formula, symmetry, system, functional, remark, result
Al₄TeSe₅, No. 5, -, HSE, -, calculated direct band gap 1.728 eV; median energy of optical transitions 5.296 eV
Y3ZnGa2, I4/mmm, I4/mmm order with 67% unlike pairs, PET-MAD-S 1.6 (machine-learned potential), -, G_VRH 30.57 GPa; VRH Young's modulus 78.73 GPa; Γ-point frequency of the computational cell's topmost phonon branch 181.2 cm^-1; energy relative to the ordered P4/mmm structure -16.89 meV atom⁻¹; Poisson's ratio ν_H in the Hill approximation 0.288; polycrystalline longitudinal sound velocity 4.220 km s⁻¹
Pb₄Si₃, No. 160, -, r²SCAN, -, atomic volume 31.3 Å^3/atom
sodium antimonate, No. 63, "+2% strain along the [010] axis, no transverse cell relaxation", GGA-PBEsol, doubtful, hole conductivity effective mass (directional harmonic mean) 1.481 m_e